Calculated properties

clean (2×2) adatom-reconstructed Si(111) surface, with rest atoms, after uptake of 11.7 F atoms/nm², removal of one surface atom as SiF4(g), 1.53 nm² surface cell
functional: rev-vdW-DF2//r2SCAN+rVV10
remark: not checked against measurements; a rebuilt layer, which a real surface needn't reach; an upper bound
removal energy (at the easiest site found, with any ligands taken from the surface): 1.91 eV

Ge(100)-(2×1) passivated with one H per dimer atom, in which 0.8 H/nm² have been swapped for Br, removal of one surface atom as GeBr(g), 1.28 nm² surface cell
functional: RPBE//r2SCAN+rVV10
remark: not checked against measurements; an upper bound
removal energy (at the easiest site found, with any ligands taken from the surface): 3.81 eV